β-Si3N4(0001) with NH2 at 6.0 × 10¹⁴ cm⁻² and NH at 6.0 × 10¹⁴ cm⁻², reaction N-H* + SiH3(NsBu2) → N-SiH3* + HNsBu2 (first ligand exchange; NsBu2 = di-sec-butylamido), periodic cell with a 1.50 nm² cross section by r²SCAN+rVV10 -> zero-point vibrational energy (ZPVE) correction to the barrier from the adsorbed state -0.10 eV, ZPE contribution to the barrier height measured from the separated reactants -0.07 eV, zero-point energy correction to the adsorption energy before reaction 0.03 eV, reaction zero-point energy change ΔZPE (infinitely separated reactants to infinitely separated products) 0.03 eV
monoclinic HfO2 (P21/c), Al on Hf's site next to Sr on Hf's site, charge -3, atom: Al with 6 O at 1.80 to 2.22 Å, part of the defect by PBEsol ΔSCF on r²SCAN geometries (remark: such values missed their lab check, which had only other elements) -> Al 2p core-level binding energy shift relative to substitutional Al on the Hf site in charge state -1 -0.71 eV